DFT results

CH3N* → CH2N* + H* on Ru(10-11)
functional: r²SCAN+rVV10//rev-vdW-DF2
remark: the same calculation in rev-vdW-DF2 missed its lab check
activation energy from the adsorbed reactant: 0.67 eV

the reaction AlO* → Al* + O* on Mo(111)
functional: r²SCAN+rVV10//rev-vdW-DF2
remark: the same calculation in rev-vdW-DF2 missed its lab check; the barrier may be too low, as DFT didn't follow the whole path
activation energy from the adsorbed reactant: 0.89 eV

the reaction N(CH3)2* → CH3NCH2* + H* on Si-terminated IrSi(011) (axes b < a < c)
functional: RPBE//rev-vdW-DF2
activation energy from the adsorbed reactant: 0.82 eV

CH2N* dissociation into CH2* and N* on the Si-terminated C49-TiSi2(021) surface (a < c < b)
functional: rev-vdW-DF2
remark: this method missed its lab check
activation energy from the adsorbed reactant: 0.88 eV

the reaction CH2NH2* → CHNH2* + H* on Rh(111)
functional: rev-vdW-DF2
remark: this method missed its lab check
activation energy from the adsorbed reactant: 0.49 eV

the reaction CO* → C* + O* on Si-terminated CoSi2(111)
functional: rev-vdW-DF2
remark: this method missed its lab check; the surface itself rearranges; a much lower path may exist
activation energy from the adsorbed reactant: 2.15 eV
transition-state level on the energy profile, with the gas-phase reactant as zero: 0.62 eV

bond scission step MoNI2* → MoI2* + N* on the Mo/N-terminated (001) facet of β-Mo2N
functional: r²SCAN+rVV10//rev-vdW-DF2
remark: the same calculation in rev-vdW-DF2 missed its lab check; only an estimate, as no saddle converged
activation energy from the adsorbed reactant: 1.19 eV

the reaction SiH3OC(CF3)(CHC(CF3)(O))* → SiH2OC(CF3)(CHC(CF3)(O))* + H* on Ir(111)
functional: r²SCAN+rVV10//rev-vdW-DF2
remark: the same calculation in rev-vdW-DF2 missed its lab check; the path may rise further; it probably has a faster way to split; only an estimate, as no saddle converged
activation energy from the adsorbed reactant: 0.06 eV
transition-state level on the energy profile, with the gas-phase reactant as zero: -0.28 eV

reaction BC* → B* + C* on Ni/Si-terminated NiSi(111)
functional: optB88-vdW//rev-vdW-DF2
remark: the same calculation in rev-vdW-DF2 missed its lab check
activation energy from the adsorbed reactant: 1.38 eV

CCHCHCO* → CCCHCO* + H* on W(110)
functional: optB88-vdW//rev-vdW-DF2
remark: the same calculation in rev-vdW-DF2 missed its lab check
activation energy from the adsorbed reactant: 1.26 eV

fragmentation of surface-bound Al(N(CH3)2)(Cp) into the adsorbates Al(Cp) and N(CH3)2 on IrAl(110) terminated by aluminum and iridium
functional: r²SCAN+rVV10//rev-vdW-DF2
remark: the same calculation in rev-vdW-DF2 missed its lab check; the barrier may be far too high, as the path may not begin at the reactant's lowest pose
activation energy from the adsorbed reactant: 1.40 eV

the reaction cyclo[C(CH2CH3)(O)CHCHCHCH]* → CH3CH2C(O)CHCHCHCH* on Co(0001)
functional: optB88-vdW//rev-vdW-DF2
remark: the same calculation in rev-vdW-DF2 missed its lab check
activation energy from the adsorbed reactant: 0.42 eV

the reaction CHCHCH* → CHCHC* + H* on Al-terminated RuAl(100)
functional: RPBE//rev-vdW-DF2
activation energy from the adsorbed reactant: 1.70 eV